{"formula": "NaBaYWO₆", "sg": "F-43m", "xc": "PBEsol", "volume per atom [Å^3/atom]": 14.2}